First-principles data

Q: What does r²SCAN give for rhombohedral SnGeO₃ (R3m, no. 160)?
A: The V/N is 11.5 A^3/atom.

Task: estimate the GGA-PBEsol result for trigonal Mg₂CdZn₃Te₆ (P3m1, no. 156) (biaxial ε∥ = +2.4%, (0001) plane).
Answer: calculated minimum direct energy gap 1.047 eV

Task: estimate the r²SCAN result for cubic perovskite SrSiO₃.
Answer: calculated minimum direct energy gap 4.480 eV

Q: What does r2SCAN+rVV10 give for orthorhombic Nb₅Mn (Cmmm, no. 65)?
A: The DOS within ~0.2 eV of EF is 0.923 states/eV per atom.

Q: What does rSCAN give for CaPtAl (P-62m)?
A: The DOS within ~0.2 eV of EF is 0.400 states/eV per atom.

Task: estimate the PET-OMAD-S (machine-learned potential) result for tetragonal ZrWAg (P4/nmm, no. 129).
Answer: lowest optical phonon frequency at Γ (imaginary shown as negative) 80.74 cm^-1

Q: What does GGA-PBEsol give for tetragonal CaFe₂Si₂N (I4/mmm, no. 139)?
A: The V/N is 13.6 A^3/atom.

Q: What does GGA-PBEsol give for tetragonal Ta₂Ge (I4/mmm, no. 139) (remark: without LO-TO splitting)?
A: The highest optical phonon frequency at Γ is 197 cm^-1.

Task: estimate the r²SCAN result for Y3AgZn3Si2 (P-62m).
Answer: crystallographic density Dx 5.965 g/cc, mean nearest-neighbour distance 2.740 Å, lattice parameter a 6.848 Å, cell length c 4.297 Å and average of the 9 shortest interatomic distances from the Ag site 2.791 Å

Task: estimate the r²SCAN result for RuNi2Al3 (P-3m1).
Answer: ΔHf -0.69 eV per atom

Q: What does HSE give for Ca2MgPAs (Cmc21) (+2.4% biaxial strain in the (010) plane)?
A: The calculated energy gap is 1.89 eV.

Q: What does r²SCAN give for NiAg2Cu3 (P2/m)?
A: The DOS within ~0.2 eV of EF is 0.407 states/eV per atom.

Q: What does r²SCAN give for trigonal CdZn₃SSe₃ (P3m1, no. 156) (remark: without LO-TO splitting)?
A: The highest optical phonon frequency at Γ is 315 cm^-1.

Task: estimate the vdW-DF2 result for hexagonal ZrSiC₂ (P6₃mc, no. 186).
Answer: harmonic mean of the directional hole effective masses 0.906 m0, G_VRH 47.42 GPa, polycrystalline Young's modulus (Hill) 127.4 GPa, elastic constant C11 228.2 GPa and elastic constant C12 79.85 GPa

Q: What does PET-OMat-S (machine-learned potential) give for monoclinic FeNi₂Te₄ (C2/m, no. 12) (pressurized to 5 GPa) (remark: without LO-TO splitting)?
A: The highest optical phonon frequency at Γ is 227 cm^-1.

Task: estimate the GGA-PBEsol result for trigonal Sr₂CaO₃ (P3̄m1, no. 164).
Answer: lowest optical phonon frequency at Γ (imaginary shown as negative) 99.19 cm^-1, mean clamped-ion dielectric constant 3.895, αV/3 (300 K) 12.86 ppm/°C, basal-plane linear expansion coefficient α⊥ at 300 K 13.03 ppm/°C, CTE ∥ c at 300 K 12.52 ppm/°C and heat-capacity-weighted average of the mode Grüneisen parameters at 300 K 1.653

Task: estimate the LDA+SOC result for cubic La₂AgSi (Fm3̄m, no. 225).
Answer: calculated energy gap 0.00 eV

Q: What does r²SCAN give for hexagonal Zr₃PtAl₃Si₂ (P6̄2m, no. 189)?
A: The calculated energy gap is 0.00 eV.

Task: estimate the vdW-DF-C09 result for MgZr2Sn (P4/mmm).
Answer: DOS within ~0.2 eV of EF 0.776 states/eV per atom and Fermi velocity averaged over the Fermi surface 4.246 10⁵ m/s

Q: What does r2SCAN+rVV10 give for orthorhombic CoAu₅ (Cmmm, no. 65) (remark: not the ground state)?
A: The DOS within ~0.2 eV of EF is 0.315 states/eV per atom, the spin polarization around the Fermi energy is -20.93 % and the largest single-site spin moment (m_max) is 2.051 Bohr magnetons.

Task: estimate the LDA result for rhombohedral HgCuSTe (R3m, no. 160).
Answer: V/N 23.1 A^3/atom

Task: estimate the HSE result for triclinic RbLi₂BiBrCl₅ (P1, no. 1).
Answer: calculated energy gap 4.66 eV

Q: What does PET-OMat-S (machine-learned potential) give for monoclinic Y₅InN₆ (P2/m, no. 10) (under biaxial strain of +2.4% in the (010) plane, other dimensions fixed)?
A: The lowest optical phonon frequency at Γ (imaginary shown as negative) is 62.15 cm^-1.

Task: estimate the LDA (VWN) result for Ta2NbSi2 (P4/mbm).
Answer: DOS within ~0.4 eV of EF 0.565 states/eV per atom

Task: estimate the r²SCAN result for orthorhombic Mg₂SiO₄ (Cmc2₁, no. 36) (biaxial ε∥ = +1.2%, (001) plane).
Answer: static dielectric constant κ 17.7
In the lab, unstrained Mg2SiO4 (forsterite, orthorhombic, Pnma) shows a static permittivity of 6.2.

Q: What does N12 give for rhombohedral SnCd₃SeTe₃ (R3m, no. 160)?
A: The V/N is 33.8 A^3/atom.

Task: estimate the PET-OMAD-S (machine-learned potential) result for tetragonal BeZnPb₂As₄ (I4̄2m, no. 121) (remark: without LO-TO splitting).
Answer: highest optical phonon frequency at Γ 481 cm^-1

Task: estimate the HSE result for cubic Laves phase NbCr₂ (under uniaxial strain of -1.6% in the [001] direction) (remark: without LO-TO splitting).
Answer: highest optical phonon frequency at Γ 417 cm^-1

Task: estimate the HSE result for hexagonal IrZnGa (P6̄2m, no. 189).
Answer: DOS within ~0.2 eV of EF 0.307 states/eV per atom

Q: What does HSE give for trigonal MgCd₃Hg₂Te₆ (P3m1, no. 156)?
A: The lowest optical phonon frequency at Γ (imaginary shown as negative) is 17.76 cm^-1.

Q: What does r²SCAN give for Zn4S3Se (R3m)?
A: The calculated minimum direct energy gap is 2.141 eV.

Q: What does r²SCAN give for rock-salt NbC (Fm-3m) (+1.5% uniaxial strain along [111])?
A: The DOS within ~0.2 eV of EF is 0.356 states/eV per atom, the Fermi velocity averaged over the Fermi surface is 8.323 10⁵ m/s, the E_strain is 3.345 meV atom⁻¹ and the uniaxial stress (tension positive) is 6.644 GPa.